α-cristobalite SiO2(101) surface with 4.9 single silanol groups per nm², band of the bend of CH bonded to two C and Zr (mixed with the C-C stretch of CH bonded to two C and Zr; the highest in wavenumber of 6 such; 2 modes per cell) at the reacting site after the step O-SiMe3* + ZrCp(NMe2)3 → O-Zr(C5H5)(NMe2)2* + SiMe3(NMe2) (earlier: SiMe3(NMe2) binds at O-H and loses NMe2 as HNMe2), 1.6 nm² supercell; r2SCAN+rVV10 (remark: such values missed their lab check in r2SCAN+rVV10; the product may have lower forms); harmonic wavenumber (intensity-weighted mean) 1468 cm-1; harmonic wavenumber with D in place of H 1353 cm-1